Simulation summary

Crystal; Space group; Case; Functional; Energy relative to the P1 ordering with 67% unlike pairs [meV atom⁻¹]
Zr3S2Te2Se2; P1, triclinic; P1 configuration, 53% heteroatomic pairs; rev-vdW-DF2; 0.624
ordered ZnTe0.4S0.2Se0.4; P1, triclinic; P1 configuration, 39% heteroatomic pairs; DFT-r2SCAN; 1.493
HfZr2S5Te; P1, triclinic; P1 configuration, 44% heteroatomic pairs; r2SCAN+D3(BJ); -0.019
CuAgAl2S3Te; Cm, monoclinic; -; PET-OMat-S (machine-learned potential); 13.04